rhombohedral LaYAl2O6 in R32, No. 155, uniaxial [11-20] strain of +3.6%, laterally clamped by vdW-DF-cx (remark: doubtful: the cells may differ in a second way, such as a distortion that only some of them made, so their differences needn't come from the stated change) -> conduction-band effective mass 1.20 m_0
rhombohedral NaNbO3 in R3m, No. 160 by GLLB-SC -> conduction-band effective mass 0.79 m_0
orthorhombic TiGeO4 in Pnc2, No. 30, in the SnGeO4 lattice by DFT (PBEsol) -> conduction-band effective mass 1.23 m_0
double perovskite Cs2CuBiCl6 in Fm-3m, No. 225, at a pressure of 4 GPa by GLLB-SC -> conduction-band effective mass 0.38 m_0
wurtzite CdSe in P6_3mc, No. 186 by DFT (PBE) -> conduction-band effective mass 0.05 m_0 [measured: electron mass 0.13 m_e (at Γ)]
triclinic Ag2PbP2O7 in P-1, No. 2, ε_[100] = -3%, uniaxial by DFT (PBEsol) -> conduction-band effective mass 1.31 m_0
monoclinic ordered Zn0.5Cd0.5S0.5Se0.5 in Pm, No. 6, ε_[010] = +1%, uniaxial by DFT (PBE) -> conduction-band effective mass 0.10 m_0
scheelite-type NaO4I in I41/a, +3% biaxial strain in the (001) plane by DFT (LDA) -> conduction-band effective mass 0.53 m_0
monoclinic HgZn5S4Se2 in Cm, No. 8, under biaxial strain of +1.5% in the (001) plane by DFT (r2SCAN) -> conduction-band effective mass 0.15 m_0
trigonal B3PSb2 in P3m1, No. 156, under biaxial strain of +2% in the (0001) plane by DFT (PBEsol) -> conduction-band effective mass 0.37 m_0
monoclinic CdAl2Se2Te2 in C2, No. 5, (001) plane strained biaxially by +3%, remaining dimensions unchanged by DFT (PBEsol) -> conduction-band effective mass 0.17 m_0
Sr2CaO3 in P-3m1 by DFT (PBE) -> conduction-band effective mass 0.54 m_0
cubic K4SnS4 in P-43m, No. 215, under biaxial strain of +0.75% in the (001) plane by RPBE -> conduction-band effective mass 0.45 m_0
ordered Hf0.5Zr0.5SnSe4, atomically thin sheet, in the HfZrSn2S8 lattice by DFT (LDA) -> conduction-band effective mass 0.45 m_0
tetragonal RbTcO4 in I4_1/a, No. 88, at a pressure of 3 GPa by DFT (PBE) -> conduction-band effective mass 2.37 m_0
Y2ScIn3N6 in C2, +1.6% uniaxial strain along [001] by DFT (r2SCAN) -> conduction-band effective mass 0.19 m_0
monoclinic La2In2N3F3 in Pm, No. 6 by DFT (PBEsol) -> conduction-band effective mass 0.37 m_0
tetragonal ordered Ba0.5Sr0.5TiO3 in I4mm, No. 107 by DFT (PBEsol) -> conduction-band effective mass 0.57 m_0
trigonal ordered Sn0.5Si0.5S0.5Se1.5 in P3m1, No. 156 by r²SCAN+D3(BJ) -> conduction-band effective mass 0.36 m_0
Mg2Zn3O5 in R3m, -2% uniaxial strain along [0001] by vdW-DF-cx -> conduction-band effective mass 0.22 m_0
tetragonal ordered PbHf0.5Zr0.5O3 in P4mm, No. 99, under biaxial strain of -1% in the (100) plane by DFT (PBE) -> conduction-band effective mass 0.31 m_0
cubic ordered Ba0.5Sr0.5HfO3 in Fm-3m, No. 225 by DFT (PBE) -> conduction-band effective mass 0.47 m_0
tetragonal K2CdH2Br2 in P4/mmm, No. 123 by PBE+D3 -> conduction-band effective mass 0.48 m_0
monoclinic Ta3VO10 in Pm, No. 6, under biaxial strain of +2% in the (001) plane by GLLB-SC (remark: doubtful) -> conduction-band effective mass 3.91 m_0
orthorhombic La3NbO7 in Cmcm, No. 63, ε_[100] = +2.4%, uniaxial by DFT (LDA) (remark: doubtful) -> conduction-band effective mass 1.59 m_0
trigonal Y3Al2BN6 in P3m1, No. 156, in the In3Al2BN6 lattice by DFT (PBE) -> conduction-band effective mass 0.29 m_0
rhombohedral ZnNiTi2O6 in R3, No. 146 by DFT (PBE) (remark: doubtful) -> conduction-band effective mass 3.11 m_0
C40 WSi2, under biaxial strain of -3% in the (0001) plane by DFT (PBE) (remark: doubtful: the gap is so narrow that the bands may be inverted) -> conduction-band effective mass 0.35 m_0
trigonal K2PdC2 in P-3m1, No. 164, under biaxial strain of -1.5% in the (10-10) plane by DFT (PBEsol) (remark: doubtful) -> conduction-band effective mass 0.34 m_0
rhombohedral CdSnO3 by DFT (LDA) -> conduction-band effective mass 0.16 m_0
monoclinic ordered LaTa0.5Nb0.5O4 in P2, No. 3 by AM05 -> conduction-band effective mass 2.24 m_0
trigonal ordered MoSSe0.5Te0.5 in P3m1, No. 156 by DFT (LDA) (remark: doubtful) -> conduction-band effective mass 0.73 m_0